| Crystal | Space group | Functional | Result |
|---|---|---|---|
| AlMgCa₂ | Fm3̄m, No. 225 | r2SCAN | mean Bader basin volume (Ca) 16.4 Å³; mean Bader basin volume (Mg) 29.6 Å³; mean Bader basin volume (Al) 48.8 Å³ |
| Mg2Pd8As | P4/mmm | r2SCAN | mean Bader basin volume (Mg) 5.4 Å³; mean Bader basin volume (Pd) 18.3 Å³; mean Bader basin volume (As) 13.9 Å³ |
| Sr2Ir4InGa3 | P-4m2 | r2SCAN | mean Bader basin volume (Sr) 17.5 Å³; mean Bader basin volume (Ir) 25.4 Å³; mean Bader basin volume (In) 17.9 Å³; mean Bader basin volume (Ga) 14.4 Å³ |
| In₃Ta₃O₁₂B₂ | P6̄2m, No. 189 | r2SCAN | mean Bader basin volume (In) 23.4 Å³; mean Bader basin volume (Ta) 8.9 Å³; mean Bader basin volume (B) 1.7 Å³; mean Bader basin volume (O) 13.9 Å³ |
| ScFeF₆ | Fm3̄m, No. 225 | r²SCAN+U | mean Bader basin volume (Fe) 7.2 Å³; mean Bader basin volume (Sc) 8.2 Å³; mean Bader basin volume (F) 16.0 Å³ |
| In₂Cu₅Mn | P4/mmm, No. 123 | r2SCAN | mean Bader basin volume (Mn) 12.6 Å³; mean Bader basin volume (Cu) 13.6 Å³; mean Bader basin volume (In) 16.9 Å³ |
| SrPt4ZnSb | R-3 | r2SCAN | mean Bader basin volume (Sr) 16.4 Å³; mean Bader basin volume (Pt) 20.6 Å³; mean Bader basin volume (Zn) 12.4 Å³; mean Bader basin volume (Sb) 19.0 Å³ |
| Cu₂TlRbBr₄ | I222, No. 23 | r²SCAN+rVV10 | mean Bader basin volume (Rb) 26.3 Å³; mean Bader basin volume (Tl) 30.9 Å³; mean Bader basin volume (Cu) 18.6 Å³; mean Bader basin volume (Br) 36.0 Å³ |